- RbCu3TeSe (P3m1): DFT-HSE06 ΔH_f -0.5 eV per atom
- S2Se2Te3Zn7 (C2/m, #12): DFT-PBEsol ΔH_f -0.3 eV per atom
- Ti3PtS4Se2Te2 (P1): BEEF-vdW ΔH_f -0.9 eV per atom
- Pd5Sn (C2/m, #12): DFT-PBEsol ΔH_f -0.4 eV per atom
- Ru3Ti5 (P4/mmm, #123): MACE-MPA-0 (machine-learned potential) ΔH_f -0.6 eV per atom
- Cr7Ta (I4/mmm, #139): PET-OMat-S (machine-learned potential) ΔH_f 0.1 eV per atom
- AtBe2P (I-42d, #122): LAK (remark: doubtful: it includes the strain energy of another functional's geometry) ΔH_f -0.3 eV per atom
- SnSr4Te5 (R-3m, #166): PET-MAD-S 1.6 (machine-learned potential) ΔH_f -1.7 eV per atom
- Al3Ru2 (P-3m1, #164): SCAN ΔH_f -0.6 eV per atom
- GaInSb (P6_3/mmc, #194): SevenNet-l3i5 (machine-learned potential) ΔH_f 0.0 eV per atom
- PbSn2SSe2 (P-3m1): LAK (remark: doubtful: it includes the strain energy of another functional's geometry) ΔH_f -0.4 eV per atom
- BaIr2O6 (P-31m, #162): DFT-r2SCAN ΔH_f -1.4 eV per atom
- BaCaSr4 (P4/mmm, #123): DFT-HSE06 ΔH_f 0.0 eV per atom
- bismuth copper oxytelluride (BiCuOTe) (P4/nmm, #129): DFT-r2SCAN ΔH_f -0.6 eV per atom
- Mg2Sc6NO (Fm-3m): MS0 ΔH_f -1.1 eV per atom
- Ga3In4Sb7 (R3m, #160): DFT-PBEsol ΔH_f -0.1 eV per atom